crystal  symmetry  functional  remark  enthalpy of mixing ΔH_mix from the Pbam end members Ta2O5 and Nb2O5 [meV atom⁻¹]
monoclinic NbTa3O10  Pm  r²SCAN+rVV10  doubtful: it includes the strain energy of another functional's geometry  0.774
monoclinic Nb3TaO10  Pm  r²SCAN  -  0.722